DFT results

* palladium germanide Pd<sub>3</sub>Ge<sub>4</sub> [No. 166], Zn substitutional on Pd (Zn<sub>Pd</sub>) (next to 7 Ge and 1 Pd), 1 of 12 replaced: DFT-HSE06 N(E) within ~0.4 eV of E<sub>F</sub> 0.314 states/eV per atom
* Au<sub>7</sub>Cu<sub>2</sub> intermetallic [No. 189], neutral B interstitial defect (B<sub>i</sub>), 27-atom host supercell: DFT-PBEsol (remark: doubtful) N(E) within ~0.4 eV of E<sub>F</sub> 0.295 states/eV per atom
* MnFe2Pt2Ni [P4/mmm], Ag substituting for Fe (site 3 of 3), 1 in 16: r2SCAN+rVV10 (remark: not the ground state) N(E) within ~0.4 eV of E<sub>F</sub> 0.616 states/eV per atom, DOS spin polarization near E<sub>F</sub> -54.44 %, cell spin magnetic moment 91.73 Bohr magnetons, highest spin moment of any atom 3.885 Bohr magnetons
* Ta<sub>5</sub>B<sub>2</sub>P [No. 69], Sn substitutional on Ta (Sn<sub>Ta</sub>) (4-fold site), 1 of 20 replaced: DFT-PBEsol N(E) within ~0.4 eV of E<sub>F</sub> 0.325 states/eV per atom
* Ag7In [Fm-3m]: r2SCAN+rVV10 N(E) within ~0.4 eV of E<sub>F</sub> 0.230 states/eV per atom
* ZnGa<sub>4</sub>Al<sub>5</sub> intermetallic [No. 2], Sn substitutional on Ga (Sn<sub>Ga</sub>) (site 2 of 2), 1 of 20 replaced: DFT (LDA) N(E) within ~0.4 eV of E<sub>F</sub> 0.367 states/eV per atom
* Co<sub>7</sub>Pd<sub>4</sub>Ni<sub>5</sub> intermetallic [No. 25], Ir substitutional on Co (Ir<sub>Co</sub>) (site 5 of 7), with 14.3% iridium: WC N(E) within ~0.4 eV of E<sub>F</sub> 1.255 states/eV per atom, DOS spin polarization near E<sub>F</sub> -59.74 %, cell spin magnetic moment 15.81 Bohr magnetons, highest spin moment of any atom 1.890 Bohr magnetons
* titanium gallium fluoride TiGaF<sub>6</sub> [No. 148], neutral Cu interstitial defect (Cu<sub>i</sub>), 32-atom host supercell: DFT-r2SCAN (remark: doubtful: the cells may differ in a second way, such as a distortion that only some of them made, so their differences needn't come from the stated change) N(E) within ~0.4 eV of E<sub>F</sub> 0.167 states/eV per atom
* NbMo2Si6 [C222], Hf substituting for Mo, 1 in 8: GAM (remark: doubtful: the average over energy may be far from the value at the Fermi level itself, and can even change the other way) N(E) within ~0.4 eV of E<sub>F</sub> 0.304 states/eV per atom
* CaGe2P2 [R-3m]: DFT-HSE06 N(E) within ~0.4 eV of E<sub>F</sub> 0.080 states/eV per atom
* CuZn2Al [I4/mmm], neutral Cu vacancy, 36-atom cell: HSE12s N(E) within ~0.4 eV of E<sub>F</sub> 0.272 states/eV per atom
* barium magnesium gold germanide Ba<sub>2</sub>MgAu<sub>4</sub>Ge<sub>3</sub> [No. 115], neutral Mg self-interstitial (Mg<sub>i</sub>), 30-atom host supercell: DFT-r2SCAN N(E) within ~0.4 eV of E<sub>F</sub> 0.367 states/eV per atom
* titanium niobium aluminum carbide Ti<sub>5</sub>NbAl<sub>2</sub>C<sub>4</sub> [No. 156], neutral Nb vacancy (V<sub>Nb</sub>), 48-atom host supercell: DFT-r2SCAN N(E) within ~0.4 eV of E<sub>F</sub> 0.335 states/eV per atom
* vanadium aluminum selenide V<sub>4</sub>AlSe<sub>8</sub> [No. 216], Sn substitutional on vanadium (Sn<sub>V</sub>), 1 of 8 replaced: vdW-DF-cx (remark: doubtful: the cells may be in different spin or electronic states, so their differences needn't come from the stated change) N(E) within ~0.4 eV of E<sub>F</sub> 0.451 states/eV per atom, DOS spin polarization near E<sub>F</sub> 56.83 %, cell spin magnetic moment 12.12 Bohr magnetons, highest spin moment of any atom 1.959 Bohr magnetons
* T′-La2CuO4 [I4/mmm]: DFT (LDA) N(E) within ~0.4 eV of E<sub>F</sub> 0.331 states/eV per atom
* RuO2 [Pa-3], Pt substituting for Ru, 1 in 8: DFT-r2SCAN N(E) within ~0.4 eV of E<sub>F</sub> 0.472 states/eV per atom
* tantalum ruthenium boride Ta<sub>7</sub>Ru<sub>6</sub>B<sub>8</sub> [No. 175], Ga substitutional on B (Ga<sub>B</sub>) (6-fold site), 1 of 16 replaced: DFT-HSE06 N(E) within ~0.4 eV of E<sub>F</sub> 0.302 states/eV per atom
* Zr<sub>8</sub>CO<sub>3</sub> [No. 12], neutral O vacancy (V<sub>O</sub>) (site 1 of 2), 36-atom host supercell: DFT-PBEsol N(E) within ~0.4 eV of E<sub>F</sub> 0.701 states/eV per atom
* yttrium nickel copper silicide YNiCuSi<sub>2</sub> [No. 119], neutral Cu self-interstitial (Cu<sub>i</sub>), 25-atom host supercell: DFT-r2SCAN N(E) within ~0.4 eV of E<sub>F</sub> 0.356 states/eV per atom
* Ba<sub>2</sub>Cu<sub>4</sub>GeSb<sub>3</sub> [No. 21], As substitutional on Sb (As<sub>Sb</sub>) (4-fold site), 1 of 9 replaced: r2SCAN+SOC N(E) within ~0.4 eV of E<sub>F</sub> 0.344 states/eV per atom
* CaLaBi<sub>6</sub> intermetallic [No. 123], As substitutional on Bi (As<sub>Bi</sub>) (next to 8 Bi and 4 Ca), 1 of 24 replaced: DFT (LDA) N(E) within ~0.4 eV of E<sub>F</sub> 0.565 states/eV per atom
* HfGa<sub>2</sub> intermetallic [No. 65], neutral Hf vacancy (V<sub>Hf</sub>), 36-atom host supercell: DFT-PBEsol N(E) within ~0.4 eV of E<sub>F</sub> 0.365 states/eV per atom
* In2GaTe3 [C2/m]: DFT-PBEsol N(E) within ~0.4 eV of E<sub>F</sub> 0.419 states/eV per atom
* barium calcium nickel germanide BaCaNi<sub>4</sub>Ge<sub>2</sub> [No. 187], Mn substitutional on Ni (Mn<sub>Ni</sub>) (6-fold site), 1 of 16 replaced: DFT-r2SCAN N(E) within ~0.4 eV of E<sub>F</sub> 0.587 states/eV per atom, DOS spin polarization near E<sub>F</sub> -2.34 %, cell spin magnetic moment 4.902 Bohr magnetons, highest spin moment of any atom 3.785 Bohr magnetons
* Ta4Al2CN [P-3m1], P substituting for N, 1 in 4: vdW-DF3-opt1 N(E) within ~0.4 eV of E<sub>F</sub> 0.334 states/eV per atom
* Ba2Au3Sn4Ge [P-4m2], neutral Sn-on-Au antisite (5-fold site), 30-atom cell: DFT-HSE06 N(E) within ~0.4 eV of E<sub>F</sub> 0.293 states/eV per atom
* CrNbCN [No. 160]: BEEF-vdW N(E) within ~0.4 eV of E<sub>F</sub> 0.361 states/eV per atom, DOS spin polarization near E<sub>F</sub> -3.79 %, highest spin moment of any atom 2.197 Bohr magnetons
* ordered Zr<sub>0.5</sub>Ti<sub>0.5</sub>Pt<sub>5</sub> [No. 12]: DFT-PBEsol N(E) within ~0.4 eV of E<sub>F</sub> 0.777 states/eV per atom, mixing enthalpy with respect to Cmmm TiPt<sub>5</sub> and Cmmm ZrPt<sub>5</sub> 7.237 meV atom⁻¹
* Sc<sub>8</sub>As<sub>3</sub>Te<sub>4</sub>S [No. 166], neutral Te on the As site (Te<sub>As</sub>), 32-atom host supercell: HSE03 N(E) within ~0.4 eV of E<sub>F</sub> 0.401 states/eV per atom
* La2RuIrP2O2 [P-4m2], neutral P vacancy, 32-atom cell: DFT-r2SCAN N(E) within ~0.4 eV of E<sub>F</sub> 0.176 states/eV per atom
* titanium tungsten silicide Ti<sub>2</sub>WSi<sub>2</sub> [No. 127]: r2SCAN+SOC N(E) within ~0.4 eV of E<sub>F</sub> 0.410 states/eV per atom
* Ti<sub>2</sub>V<sub>5</sub>W<sub>5</sub> intermetallic [No. 156], Mn substitutional on vanadium (Mn<sub>V</sub>) (next to 2 Ti, 3 V and 9 W), 1 of 15 replaced: DFT-HSE06 N(E) within ~0.4 eV of E<sub>F</sub> 0.857 states/eV per atom